According to DFT-r2SCAN, the (001) surface of Dy2Co2Ga in Immm has a ΔE$_{ads}$ of undissociated CH$_{4}$ at the r²SCAN level of -0.14 eV.
At the DFT-r2SCAN level, the (012) surface of monoclinic Co$_{3}$Ni$_{5}$ in P2/m shows a ΔE$_{ads}$ of undissociated CH$_{4}$ at the r²SCAN level of -0.06 eV.
According to DFT-r2SCAN, the (130) surface of orthorhombic AgAsPtS$_{2}$ in Cmc2$_{1}$ has a ΔE$_{ads}$ of undissociated CH$_{4}$ at the r²SCAN level of -0.10 eV.
According to DFT-r2SCAN, the (110) surface of cubic OsV in Pm$\bar{3}$m has a ΔE$_{ads}$ of undissociated CH$_{4}$ at the r²SCAN level of -0.17 eV.
According to DFT-r2SCAN, the (100) surface of cubic CHfN$_{3}$Zr$_{3}$ in Pm$\bar{3}$m has a ΔE$_{ads}$ of undissociated CH$_{4}$ at the r²SCAN level of -0.11 eV.
According to DFT-r2SCAN, the (10$\bar{1}$0) surface of hexagonal CaIn$_{2}$P$_{2}$ in P6$_{3}$/mmc has a ΔE$_{ads}$ of undissociated CH$_{4}$ at the r²SCAN level of -0.13 eV.
At the DFT-r2SCAN level, the (010) surface of orthorhombic CdCu$_{2}$GeTe$_{4}$ in Pmn2$_{1}$ shows a ΔE$_{ads}$ of undissociated CH$_{4}$ at the r²SCAN level of -0.07 eV.
At the DFT-r2SCAN level, the (10$\bar{1}$1) surface of rhombohedral Er$_{2}$RuZn$_{3}$ in R$\bar{3}$m shows a ΔE$_{ads}$ of undissociated CH$_{4}$ at the r²SCAN level of -0.24 eV.
According to DFT-r2SCAN, the (110) surface of cubic AuCl$_{3}$La$_{3}$ in I4$_{1}$32 has a ΔE$_{ads}$ of undissociated CH$_{4}$ at the r²SCAN level of -0.19 eV.
At the DFT-r2SCAN level, the (0001) surface of trigonal Pd$_{3}$Sc$_{2}$Sn in P$\bar{3}$m1 shows a ΔE$_{ads}$ of undissociated CH$_{4}$ at the r²SCAN level of -0.10 eV.
According to DFT-r2SCAN, the (10$\bar{1}$1) surface of hexagonal LaLiSb in P$\bar{6}$m2 has a ΔE$_{ads}$ of undissociated CH$_{4}$ at the r²SCAN level of -0.14 eV.
According to DFT-r2SCAN, the (11$\bar{2}$0) surface of hexagonal LaLiTl in P$\bar{6}$2m has a ΔE$_{ads}$ of undissociated CH$_{4}$ at the r²SCAN level of -0.17 eV.
At the DFT-r2SCAN level, the (100) surface of cubic Ba$_{6}$In$_{7}$O$_{16}$ in I$\bar{4}$3d shows a ΔE$_{ads}$ of undissociated CH$_{4}$ at the r²SCAN level of -0.24 eV.
According to DFT-r2SCAN, the (230) surface of orthorhombic ordered HgTe$_{0.75}$Se$_{0.25}$ in Pmn2$_{1}$ has a ΔE$_{ads}$ of undissociated CH$_{4}$ at the r²SCAN level of -0.09 eV.
At the DFT-r2SCAN level, the (111) surface of ScGe2 in Cmcm shows a ΔE$_{ads}$ of undissociated CH$_{4}$ at the r²SCAN level of -0.13 eV.
According to DFT-r2SCAN, the (11-21) surface of HfPtAl in P-62m has a ΔE$_{ads}$ of undissociated CH$_{4}$ at the r²SCAN level of -0.25 eV.